{"formula": "Pb2TeSe6", "sg": "C2/m", "xc": "PBEsol", "E_form [eV/atom]": -0.14}
{"formula": "MgCdHgTe3", "sg": "Imm2", "xc": "PBEsol", "E_form [eV/atom]": -0.44}
{"formula": "AuAs3O8", "sg": "C2/m", "xc": "LDA", "remark": "doubtful: it includes the strain energy of another functional's geometry", "E_form [eV/atom]": -1.07}
{"formula": "TaMo2", "sg": "Cmme", "xc": "r²SCAN+SOC", "E_form [eV/atom]": -0.05}
{"formula": "ZrNiZnAl", "sg": "P-3m1", "xc": "PET-OMat-S (machine-learned potential)", "E_form [eV/atom]": -0.45}
{"formula": "ScCu2", "sg": "P6/mmm", "xc": "PBEsol", "E_form [eV/atom]": -0.19}
{"formula": "Ag2WSe4", "sg": "I-42m", "xc": "BEEF-vdW", "remark": "doubtful: it relaxed to a cell whose proportions differ from the given one's by over 8%", "E_form [eV/atom]": -0.21}
{"formula": "LiRh2Sn", "sg": "Fm-3m", "xc": "PBEsol", "E_form [eV/atom]": -0.56}
{"formula": "PbMgS2", "sg": "R-3m", "xc": "RPA@r²SCAN", "E_form [eV/atom]": -1.20}
{"formula": "Nb2BC", "sg": "Amm2", "xc": "MACE-MPA-0 (machine-learned potential)", "E_form [eV/atom]": -0.38}
{"formula": "TiMo2Sb", "sg": "Ama2", "xc": "PET-OMat-S (machine-learned potential)", "E_form [eV/atom]": -0.19}
{"formula": "KCuTe", "sg": "Cmcm", "xc": "AM05", "E_form [eV/atom]": -0.44}